Calculated properties

crystal & space group & case & method & scalar surface stress ½ Tr f (positive if tensile) [N/m] \\
\hline
ScTa$_4$C$_4$ & I4/m & (110) surface plane, terminated by a half-occupied layer of Sc, with TaC beneath & r2SCAN & 2.7 \\
FeSnRuO$_6$ & P4$_2$nm & (110) surface plane, terminated by O (out of 3 O), with 2 O (out of 3 O) and Fe$_2$Sn$_2$Ru$_2$O$_6$ beneath & r2SCAN & 0.6 \\